With rev-vdW-DF2, we obtain for the elementary step CH₃CH₂I(ad) → CH₃CHI(ad) + H(ad) on acac-modified Rh(111) (ligand density 1.9 nm⁻²) (1.57 nm² cell, acac: acetylacetonate) a r(C···H) of the scissile bond in the transition structure of 1.32 angstrom, a ν‡ (magnitude of the imaginary frequency, fixed slab) of 323 cm^-1, a net QTAIM charge on the adsorbate in the transition state of 0.27 e and a ZPE correction to the forward barrier of -0.14 eV.